{"formula": "GaAlN₂", "sg": "P3m1", "xc": "LDA", "calculated energy gap [eV]": 2.90}